First-principles data

rev-vdW-DF2//r2SCAN+rVV10 run on amorphous WO3 surface bearing 4.1 OH groups per square nanometer, a model of the native oxide on W metal, reaction MoO2Cl2 → MoO2Cl* + Cl*, 1.46 nm² surface unit cell (remark: not checked against measurements; one patch of a glass that a learned potential made) finished: reaction energy (from the separated reactants to the adsorbed products) = -0.40 eV
B2GP-PLYP-D3(BJ)//ωB97X-D3(BJ) run on the gas-phase dissociative electron attachment e⁻ + HfF2(OH) → HfF2 + OH⁻ (remark: not checked against measurements; the spin-orbit correction may lower a closed shell slightly too much) finished: thermochemical threshold energy at 0 K = 3.83 eV
harmonic transition-state theory on rev-vdW-DF2 run on BH2OCH(CH2N(CH3)2)(CH3)* → dmap* + BH2* on Ni(111), dmap: 1-dimethylamino-2-propoxide (remark: this method missed its lab check on barriers) finished: log10 of the forward rate constant in s⁻¹ (200 °C) = 1.3, log10 of the forward rate constant in s⁻¹ (300 °C) = 3.4, log10 of the forward rate constant in s⁻¹ (400 °C) = 4.8, log10 of the backward rate constant in s⁻¹ (300 °C, per site at unit coverages) = 6.7, log10 of the reaction probability per collision from the gas (300 °C) = 0.0
LDA run on a bilayer of MoSSe (Se-Mo-S from the bottom) on MoSe2 in AbA BaB stacking, sites lettered from the bottom, anions in capitals, strained to a common lattice (remark: not checked against measurements) finished: interlayer spacing between the facing atomic planes = 3.059 Å, electrostatic potential step (vacuum above minus below) = -714.3 mV, interlayer shear mode of rigid layers = 22.1 cm-1, interlayer breathing mode of rigid layers = 33.8 cm-1
ωB97X-D3(BJ) run on gaseous GeBr2I2⁻, doublet, anion of: dibromodiiodogermane finished: Ge-Br distance (center to ligand) = 2.379 Å, Ge-I distance (center to ligand) = 2.700 Å, Br-Ge-Br angle = 101 degrees, Br-Ge-I angle = 104 degrees, I-Ge-I angle = 135 degrees
RPBE on r2SCAN geometries run on platinum [Fm-3m, cubic], In on Pt's site at the coherent twin boundary on (111) (remark: not checked against measurements) finished: segregation energy (on the site nearest the fault plane, negative if bound) = -0.045 eV, segregation energy (on the lowest site near the fault, negative if bound) = -0.066 eV
r2SCAN on HSE06 geometries run on silicon, substitutional B neighboring substitutional S, charge 0, spin 1/2, about C3v symmetry, nucleus: Si with 4 Si at 2.35 to 2.36 Å, 3.41 Å from the atom with the most spin, mean of 3 alike (remark: probably depends on the cell's size; the isotropic part lacks core polarization) finished: isotropic ²⁹Si hyperfine coupling a = -33.6 MHz, axial ²⁹Si hyperfine coupling b (A∥ = a + 2b) = -1.77 MHz
r2SCAN with HSE06 band edges run on HfZrO4 [P21], Ti on Hf's site, an ordered alloy (remark: this method missed its lab check) finished: lowest stable charge = -2 e
RPBE ΔSCF on r2SCAN+rVV10 geometries run on clean Ru(0001), surface Ru atom (bonded to 9 Ru, and to Mo of the adsorbate; 0.1 Å above the adsorbate-free surface's top heavy atom) beside the adsorbed product of the step MoF6 → MoF5* + F*, surface concentration Γ = 0.99 nm⁻² (remark: its lab check passed, but had no case like this; the product may have lower forms) finished: core-level Ru 3d5/2 binding energy (from the Fermi level, calibrated to one measured line) = 279.94 eV, core-level Ru 3d5/2 binding-energy shift (relative to the substrate's own line) = -0.06 eV
HSE06+rVV10 on r2SCAN+rVV10 geometries run on free-standing h-BN monolayer with one B vacancy and one Ta adatom, at 6% biaxial tensile strain (remark: not checked against measurements) finished: barrier to pass through the sheet from where it lands = 0.01 eV
ωB97X-D3(BJ) run on the reactant complex of the gas-phase abstraction IrH(CO)4 + OH → Ir(CO)4 + H2O, doublet finished: Ir-H distance (bond that the reaction breaks) = 1.61 Å, Ir-H Mayer bond order (bond that the reaction breaks) = 0.78, O-H distance (bond that the reaction forms) = 3.08 Å, O-H Mayer bond order (bond that the reaction forms) = 0.00
r2SCAN with HSE06 band edges run on zinc-blende GeSi, K-on-Si substitution (remark: not converged with the cell's size; such peaks were too low in GaN) finished: emission peak if radiative (electron capture at charge +1) = 0.60 eV
r2SCAN-D4/SMD//B3LYP-D4 run on the aqueous cleavage of the Si-O bond of Si(OH)2F-OSiH3 (a cluster model of SiO2) by NH2OH (by its O), 3 further explicit waters, etchant at 1 mol/L, associative path (remark: this method missed its lab check) finished: Gibbs energy of the product complex relative to the separated reactants (25 °C) = 15.8 kJ/mol
transition-state theory with Eckart tunneling on ωB97M-V//ωB97X-D3(BJ) run on the gas-phase ligand exchange ScCl3 + SiH2Cl2 → ScHCl2 + SiHCl3 (remark: not checked against measurements; in ωB97M-V at 300 °C it's limited by the products' separation, so only an upper bound) finished: log10 of the reaction probability per collision (100 °C, high-pressure limit) = -16.4, log10 of the reaction probability per collision (200 °C, high-pressure limit) = -12.8, log10 of the reaction probability per collision (300 °C, high-pressure limit) = -10.5, log10 of the reaction probability per collision (400 °C, high-pressure limit) = -9.4
r2SCAN run on indium phosphide, N-on-P substitution, charge 0, Td symmetry, local vibrational mode: the only one, 3-fold degenerate finished: share of the mode's kinetic energy (on the defect's N) = 0.94
r2SCAN run on amorphous In-Ga-Zn oxide (In:Ga:Zn = 4:1:1), O atom (bonded to 3 In and 1 Zn; 3.63 Å from the defect) at interstitial H (charge -1; as a hydroxyl; nearest metals In at 2.3 Å, Zn at 2.4 Å, In at 2.5 Å, Zn at 2.5 Å and In at 2.7 Å) (remark: not checked against measurements; a learned potential made the glass; it may ionize in a larger cell; metals trap two of the electrons, and in HSE06 such forms are almost never as stable as charge +1; without the cell's charged background, about 0.2 eV higher per unit of positive charge; with the core hole its sign may differ) finished: initial-state O 1s binding-energy shift (relative to its element's mean in the defect-free film) = -0.54 eV, initial-state O 1s binding-energy shift (relative to the same atom without the defect) = -0.28 eV
LDA run on wurtzite Al0.75Sc0.25N with Hf on 2.08% of the cation sites and C on 2.08% of the anion sites, stress-free, one quasi-random Al35Sc12HfCN47 cell finished: longitudinal sound speed along c at open circuit = 8.71 km/s
B3LYP-D4/C-PCM with no outer waters run on aqueous [In(C10H12N2O8)(OH)]²⁻, distorted capped trigonal prismatic, singlet, ligand bound by 2 amine N and 4 carboxyl O; ligand, in any protonation state: ethylenediaminetetraacetate finished: shortest bond length from In to the ligand's carboxyl O = 2.244 Å, longest bond length from In to the ligand's carboxyl O = 2.333 Å, bond length from In to the ligand's amine N = 2.426 Å, bond length from In to hydroxide = 2.102 Å
transition-state theory on HSE06-D3(BJ)//r2SCAN+rVV10 run on OH-covered Cu2O(100) (5.6 bridging OH per nm²), a model for native Cu oxide, reaction O-H* + MoCl5 → O-MoCl4* + HCl at a full inhibitor layer of butanethiol (bound by BuSH + OH* → C4H9S* + H2O; 5.6 per nm²), less one molecule per cell,, 10 Pa gas pressure, 1.43 nm² cell (remark: not checked against measurements; its electronic state is in doubt; with estimated vibrations) finished: Arrhenius activation energy of the reaction from the adsorbed state (400 °C) = 1.25 eV, log10 of the rate constant of the reaction from the adsorbed state in s⁻¹ (400 °C) = 3.9, log10 of the reverse rate constant in s⁻¹ (400 °C) = 9.4, log10 of the reaction probability per collision (400 °C) = -2.4
CCSD(T)//PBE0-D3(BJ) run on gas-phase reaction Li(iPr-amd) + H2O → Li(OH) + HiPr-amd, iPr-amd: N,N'-diisopropylacetamidinato (remark: not checked against measurements; the saddle lies below the separated products; the reactants first form a complex; the barrier from the reactants' complex may be much higher) finished: activation enthalpy at 298 K (one step, from separated reactants) = -64.0 kJ/mol
HISS run on monoclinic zirconium dioxide, F interstitial, total magnetic moment 2 μB for q = +1 and 1 μB for q = 0, metastable configuration at q = 0 (remark: the same atoms are lower as another defect; the host also self-traps holes; such values missed their lab check) finished: vertical photoionization energy (hole release from charge +1) = 2.91 eV
r2SCAN run on Ru/a-Al2O3/Ru junction with (0001)-oriented electrodes, O atom (bonded to 1 Al at 1.72 Å and 1 Ru at 1.95 Å with an angle of 116°; 1.9 Å into the amorphous Al2O3 from the electrode's outer plane) in a stack (remark: one small model of the interface; the stack has a lower, rebuilt form) finished: Bader charge of O (ground state) = -1.34 e, gain of electrons on the atom with a core hole (in the bands within about 1 eV of the Fermi level) = -0.03
r2SCAN + defect scattering theory run on copper dialuminide [I4/mcm, tetragonal], off-center Cl on Al's site (remark: not checked against measurements) finished: residual resistivity in the dilute limit (averaged over directions) = 14.6 μΩ cm per at.%, residual resistivity in the dilute limit (along a) = 15.5 μΩ cm per at.%, residual resistivity in the dilute limit (along c) = 12.9 μΩ cm per at.%
r2SCAN run on •Si≡N3 defect near the interface of Si3N4 on polar-face GaN, a-Si3N4/GaN(000-1) N-face, interface 2, 1.0 Å into the a-Si3N4 (remark: one site in one model; the same calculation in HSE06 missed its lab check) finished: effective correlation energy U (charge 0) = 0.35 eV